RPBE on r2SCAN geometries predicts that Ag on Ni's site in amorphous Ni50Zr50 (mean over sites) (remark: not checked against measurements; a learned potential made the glass; only 2 sites gave a value) has a substitution energy relative to bulk Ag and bulk Ni of 1.23 eV.
HSE06 on r2SCAN geometries gives an O atom (bonded to 4 In; 2.95 Å from the defect) at an O vacancy (charge +2; the missing O was bonded to 2 In, 1 Ga and 1 Zn; nearest metals Zn at 2.3 Å, In at 2.5 Å, In at 2.7 Å, Ga at 2.9 Å and In at 3.1 Å) in a-In–Ga–Zn–O with cation ratio In:Ga:Zn = 3:1:1 (remark: such values missed their lab check; a learned potential made the glass) a C_Q(¹⁷O) of 1.86 MHz.
rev-vdW-DF2//r2SCAN+rVV10 gives the reaction Fe(CH3)* + F* + CH4(g) → Fe(CH3)2* + HF(g) at a top Fe atom (originally bonded to 5 F) on FeF3(01-12) at its fivefold site (1.33 nm² cell) (remark: not checked against measurements; a state may be metastable; its electronic state is in doubt) a ΔE of ligand uptake of 1.74 eV.
r2SCAN on HSE06 geometries gives the aluminum-tantalum pair (Al<sub>Hf</sub>–Ta<sub>Hf</sub>) in polar orthorhombic hafnium oxide (Pca2<sub>1</sub>) (spin-1/2 center with charge +1 and roughly C1 symmetry) (remark: the electron may be partly the host's own) a sum of Al atomic spin populations of -0.01 electrons, a sum of Hf atomic spin populations of -0.02 electrons, a sum of O atomic spin populations of 1.03 electrons and a sum of Ta atomic spin populations of 0.00 electrons.
HSE06 hybrid DFT predicts that the tin-tellurium pair (Sn<sub>Si</sub>–Te<sub>Si</sub>) in diamond cubic silicon (Fd-3m) (charge +1, spin 1/2, about C3v symmetry, nucleus: Sn with 3 Si at 2.51 to 2.52 Å and 1 Te at 2.83 Å, part of the defect, 4.35 Å from the atom with the most spin) (remark: probably depends on the cell's size) has a net unpaired spin inside the atomic Voronoi polyhedron of 0.039 electrons, a PAW-sphere s spin population of the atom of 0.001 electrons, a p-projected spin magnetization within the atom's PAW sphere of 0.018 electrons and a d contribution to the site's PAW-sphere spin magnetisation of 0.001 electrons.
r2SCAN+rVV10 gives a surface O atom (bonded to Si, and to Hf of the adsorbate; 0.4 Å below the adsorbate-free surface's top heavy atom) beside the adsorbed product of the step O-Hf(NEtMe)3* + HCOOH → O-Hf(NEtMe)2(O2CH)* + HNEtMe (earlier: Hf(NEtMe)4 binds at O-H and loses NEtMe as HNEtMe) on α-cristobalite SiO2(101) with 4.9 single silanols per nm² (coverage 0.61 per nm²) (remark: the product may have lower forms) a d_O-Si of 1.61 Å and a distance from surface O to the bonded Hf atom of the adsorbate of 1.96 Å.
RPBE on r2SCAN geometries predicts that an Ge atom dissolved interstitially in amorphous Ir<sub>45</sub>Ta<sub>55</sub> (largest interstitial voids as initial sites, relaxed, arithmetic mean over sites) (remark: not checked against measurements; a learned potential made the glass; some hops end in hardly any well) has a saddle-point solution energy of the lowest-barrier hop vs. bulk Ge of 1.06 eV.
HSE06 hybrid DFT predicts that Ta on Ti's site in tetragonal PbTiO3 (P4mm) (remark: spin-orbit coupling matters here, and is left out; less sure for a partly filled d or f shell; the host's gap is unsure; this method missed its lab check) has an E<sub>c</sub> − ε(+1/0) of 0.35 eV.
r2SCAN with HSE06 band edges predicts that silver at the silicon position (Ag<sub>Si</sub>) in zircon (ZrSiO<sub>4</sub>) (remark: less sure for a partly filled d or f shell; the host's gap may be too narrow) has an ε(−2/−3) − E<sub>v</sub> of 4.13 eV and an E<sub>c</sub> − ε(−2/−3) of 2.32 eV.
r2SCAN meta-GGA gives Cl on S's site in 2H-WS2 (P63/mmc) (net spin 0 μB at charge +1 and 1 μB at charge 0) a ΔQ (+1/0) of 1.98 amu^½ Å and a largest single-atom relaxation between charge states +1 and 0 of 0.19 Å.
RPBE gives titanium aluminide (P4/mmm) (L1_0 structure, equibiaxial tension in the (110) plane, stress-free along the normal) a true stress averaged over the two in-plane directions at ε<sub>biax</sub> = 0.8% of 1.61 GPa, a true stress averaged over the two in-plane directions at ε<sub>biax</sub> = 2% of 3.94 GPa and a true stress averaged over the two in-plane directions at ε<sub>biax</sub> = 4% of 7.49 GPa.
harmonic transition-state theory on rev-vdW-DF2 gives the reaction Ir(MeCp)(cod)* → Ir(cyclo[CCH2CH2CHCHCH2CH2CH])(MeCp)* + H* on Ir(111) precovered with 5.6 CO per nm² (1.61 nm² cell, cod: 1,5-cyclooctadiene) (remark: this method missed its lab check on clean surfaces' barriers; may be too fast, as any rise to the separated fragments isn't counted) a log10 of the forward rate constant in s⁻¹ at 200 °C of 8.4, a log10 of the forward rate constant in s⁻¹ at 300 °C of 9.2 and a log10 of the forward rate constant in s⁻¹ at 400 °C of 9.9.
r2SCAN meta-GGA gives an O atom (bonded to 1 In and 3 Zn; 3.32 Å from the defect) at an O vacancy holding two H (charge +2; as one H on metal and a hydroxyl; the missing O was bonded to 4 Zn; nearest metals Zn at 1.7 Å, Zn at 2.0 Å, Zn at 2.2 Å, Zn at 2.6 Å and In at 3.1 Å) in indium zinc oxide (amorphous, 1 In per 5 Zn) (remark: such values missed their lab check; a learned potential made the glass; includes a lasting rearrangement of the glass) a C_Q(¹⁷O) of -2.69 MHz and an EFG asymmetry parameter η of 0.12.
r2SCAN on r2SCAN+rVV10 geometries predicts that reacted Ta(NMe2)5 (turned into C10H31N5Ta (with H from the slab, with no bond to the surface)) on (0001) surface of β-Si<sub>3</sub>N<sub>4</sub> with OH and NH coverages of 6.0 and 6.0 nm⁻² (at a coverage of 0.67/nm²) (remark: the surface is metastable, as it has a lower form; other products may be lower) has an adsorption-induced vacuum level shift ΔE<sub>vac</sub> (relative to the surface without adsorbate) of -1.95 eV.
r2SCAN+rVV10 gives the reaction O-Ti(OiPr)3* + H2O → O-Ti(OH)(OiPr)2* + iPrOH (co-reactant's ligand exchange; following O-H* + Ti(OiPr)4 → O-Ti(OiPr)3* + iPrOH; the grafted Ti is bonded to two O and one OH of the surface) on hydroxylated monoclinic ZrO<sub>2</sub> (001) with a bridging OH density of 7.5 nm⁻² (computational cell spanning 1.07 nm^2) (remark: this method missed its lab check on barriers; a lower path may exist; the barrier may be largely the molecule's release from another site) an E<sub>a</sub> (from the adsorbed state) of 1.47 eV, a TS energy relative to isolated reactants of 0.48 eV and a reverse activation energy relative to the adsorbed products of 1.26 eV.
DFT-LDA predicts that an antiparallel-stacked MgI<sub>2</sub> bilayer in the AbC AcB configuration (stacking listed bottom to top, anions in uppercase) (remark: not checked against measurements) has an energy of the valence band top measured from the vacuum level above of -6.432 eV and an E<sub>C</sub> − E<sub>vac</sub>,top of -3.048 eV.
LAK on r2SCAN geometries gives a Zn atom (bonded to 4 O; 3.09 Å from the defect) at an O vacancy holding one H (charge +1; as H on metal; the missing O was bonded to 3 In; nearest metals In at 2.1 Å, In at 2.2 Å, In at 2.5 Å, Zn at 3.1 Å and Zn at 3.1 Å) in indium zinc oxide (amorphous, 2 In per 1 Zn) (remark: such values missed their lab check; a learned potential made the glass) a ⁶⁷Zn quadrupolar coupling constant C_Q of 26.6 MHz.
r2SCAN meta-GGA gives a single O vacancy near where Al<sub>2</sub>O<sub>3</sub> meets the In-terminated (001) face of InAs (0.4 Å into the amorphous Al2O3 from interface 1, the upper cation-terminated (001) face of InAs against Al2O3) (remark: one site in one model; one charge is only metastable; includes a wider rearrangement of the stack; a lower structure may be missing; the same calculation in HSE06 missed its lab check) a +2/+1 CTL relative to the InAs VBM of 0.46 eV and a +2/0 CTL relative to the InAs VBM of 0.42 eV.
rev-vdW-DF2 gives SiCl<sub>2</sub>F<sub>2</sub>* dissociation to SiCl<sub>2</sub>F* + F* on the Ti<sub>5</sub>Si<sub>3</sub>(0001) surface exposing both Si and Ti (remark: the program warned about an electronic state; the barrier may be too low, as DFT didn't follow the whole path; it probably has a faster way to split) a breaking F-Si bond distance at the TS of 2.29 Å, an abs(ν<sub>imag</sub>) at the TS, rigid slab of 97 cm^-1, a net atomic Bader charges summed over the adsorbate in the transition state of -1.33 e and a ZPE(TS) − ZPE(reactant state) of -0.02 eV.
r2SCAN on r2SCAN+rVV10 geometries predicts that the reaction Nb-O + HCl → Nb-Cl + H-O of one molecule with one Nb-O bond in non-crystalline Nb<sub>2</sub>O<sub>5</sub> (2-bond average, typical sites) (remark: the same calculation in r2SCAN+rVV10 missed its lab check on reaction energies; a learned potential made the glass; the search is unsure in glasses with a metal; many such bonds gave no path; at some sites the attacked bond doesn't fully break; at some sites it includes a lasting rearrangement of the glass) has an energy change on reaction, starting from the free gas and the gas-free glass (negative when favoured) of 0.48 eV.
optB88-vdW on rev-vdW-DF2 geometries gives an ordered monolayer of the phosphonic acid C11H26NO3P (R-PO(OH)2 → RPO3H* + ½ H2, R = 11-aminoundecyl) on unmodified NiAl (110) surface (molecular coverage 4.33 nm⁻², 1 per periodic cell) (remark: not checked against measurements) a reaction energy per molecule relative to the uncoated surface and gas-phase molecules (negative = favorable) of -3.86 eV.
HSE06 hybrid DFT predicts that Si on Ga's site with added H near the interface of Al2O3 on cation-terminated In0.5Ga0.5As(001) (3.7 Å below interface 1 on the In<sub>0.5</sub>Ga<sub>0.5</sub>As side, top Al<sub>2</sub>O<sub>3</sub>/cation-terminated In<sub>0.5</sub>Ga<sub>0.5</sub>As(001) interface) (remark: one site in one model; the passivant doesn't stay bonded at the defect; includes a wider rearrangement of the stack; not checked against measurements) has an energy gain upon attaching an isolated hydrogen atom with the electron chemical potential at the VBM of In<sub>0.5</sub>Ga<sub>0.5</sub>As of 1.90 eV and an E<sub>b</sub> vs. free H atom (E<sub>F</sub> = E<sub>v</sub> + E<sub>g</sub>/2 in In<sub>0.5</sub>Ga<sub>0.5</sub>As, > 0 if bound) of 1.64 eV.
rev-vdW-DF2 predicts that the reaction Ru(acac)2(CO)2(g) + Al(CH3CH(CH2)CH3)3(g) → RuAl(s) + 9/2 CH3C(CH2)CH3(g) + 6 CO(g) + 5/2 H2(g) (acac: acetylacetonate) (remark: this method missed its lab check, putting depositions too far uphill) has a reaction energy (electronic) of 7.86 eV, a ΔG at 200 °C with each gas at 1 bar of -1.24 eV, a ΔG at 300 °C with each gas at 1 bar of -2.90 eV and a ΔG at 400 °C with each gas at 1 bar of -4.55 eV.
r2SCAN molecular dynamics predicts that one impact of a neutral 35 eV Ar atom on Mo(110) + 0.5 ML O (3-fold hollow, 2×1) (θ = 0°, impact point 0.1 Å from the topmost atom, O, trajectory 0.10 Å from O sitting 1.1 Å above the top and 1.65 Å from top-level Mo, T = 0 K, depth measured downward from the host's top atom, negative above it) (remark: one trajectory, not a mean) has a kinetic energy of the substrate at t = 1 fs of 0.00 eV, a kinetic energy of the substrate at t = 6 fs of 0.00 eV, a kinetic energy of the substrate at t = 11 fs of 0.05 eV, a kinetic energy of the substrate at t = 16.1 fs of 1.28 eV, a kinetic energy of the substrate at t = 23.1 fs of 9.44 eV and a kinetic energy of the substrate at t = 52.8 fs of 21.08 eV.
PW6B95-D3(BJ)//ωB97X-D3(BJ) predicts that the gas-phase ligand exchange Ti(N(CH3)2)3Cp + AlCl3 → Ti(N(CH3)2)2CpCl + Al(N(CH3)2)Cl2 (remark: not checked against measurements; the saddle lies below the separated products) has a ΔH‡ (298 K, singlet path, vs. separated reactants) of -137.8 kJ mol⁻¹.
CCSD(T)//ωB97X-D3(BJ) gives the gas-phase dissociative ionization e⁻ + SiMe2(OEt)2 → SiMe2(OEt)⁺ + OEt + 2 e⁻ (remark: not checked against measurements; a structure keeps a stray imaginary mode) a thermochemical threshold at 0 K of 11.18 eV.
PBEsol on r2SCAN geometries gives Zr migration by the vacancy mechanism in Nb2N (P-31m) (on Nb's site, paired with a vacancy of Nb, rich limits set by the pure elements or spontaneous vacancies, ignoring other compounds) (remark: the same calculation in r2SCAN missed its lab check; diffusion in real samples may be far faster) a Q with thermal equilibrium vacancies (Nb-rich limit) of 6.35 eV and a Q with thermal equilibrium vacancies (N-rich limit) of 4.75 eV.
binary-encounter-Bethe (BEB) theory on Hartree-Fock orbitals with an ωB97M-V threshold predicts that gaseous GeCl3(O2CH) (name: trichloro(formato)germane) (remark: not checked against measurements) has a k<sub>ion</sub> (Maxwellian electrons, k<sub>BT</sub> = 2 eV) of 1.4e-16 m³/s, a k<sub>ion</sub> (Maxwellian electrons, k<sub>BT</sub> = 3 eV) of 1.7e-15 m³/s and a k<sub>ion</sub> (Maxwellian electrons, k<sub>BT</sub> = 5 eV) of 1.4e-14 m³/s.
HISS predicts that an Al vacancy near the interface of pseudomorphic Al0.5Ga0.5N on GaN(0001) (4.1 Å into the Al0.5Ga0.5N from interface 1, the Ga face, (0001), of GaN against Al0.5Ga0.5N, at a site bonded to 4 N) (remark: one site in one model; the defect moves or rebonds away from this site; not converged with the cell's size; a broken-symmetry spin state; the same calculation in HSE06 missed its lab check) has a disproportionation energy U_eff for 2 D^q → D^(q+1) + D^(q−1), q = +2 of -0.90 eV.
HSE06 hybrid DFT predicts that the lanthanum-silicon pair (La<sub>Zr</sub>–Si<sub>Hf</sub>) in HZO (Pc) (polar orthorhombic phase, Hf and Zr in alternate (001) planes, charge 0, spin 1/2, about C1 symmetry, nucleus: Si with 4 O at 1.66 to 1.70 Å, part of the defect, 2.81 Å from the atom with the most spin) (remark: a lower, rearranged state exists; the isotropic part lacks core polarization) has an isotropic ²⁹Si hyperfine parameter A<sub>iso</sub> of 1.66 MHz and an anisotropic HF interaction constant b for ²⁹Si (defined by A∥ = a + 2b) of -0.41 MHz.
DD-PBE0 on HSE06 geometries gives B on Ga's site next to Fe on Ga's site in wurtzite GaN (P63mc) (charge 0, spin 5/2, about C1 symmetry, nucleus: Ga with 4 N at 1.95 to 1.96 Å, 3.24 Å from the atom with the most spin) an e²qQ/h for ⁶⁹Ga of -2.23 MHz and a net unpaired spin inside the atomic Voronoi polyhedron of 0.009 electrons.
r2SCAN meta-GGA gives titanium disilicide (Cmcm) (C49 phase (a < c < b setting), shear on the (010) plane in the [100] direction, remaining stress components relaxed to zero) an ε<sub>⊥</sub> (normal to the slip plane) at shear strain γ = 1.4% of 0.0 %, an ε<sub>⊥</sub> (normal to the slip plane) at shear strain γ = 3.5% of 0.1 %, an ε<sub>⊥</sub> (normal to the slip plane) at shear strain γ = 7% of 0.6 %, an ε<sub>⊥</sub> (normal to the slip plane) at shear strain γ = 10.5% of 1.3 %, an ε<sub>⊥</sub> (normal to the slip plane) at shear strain γ = 14% of 2.3 % and an ε<sub>⊥</sub> (normal to the slip plane) at shear strain γ = 17.5% of 3.5 %.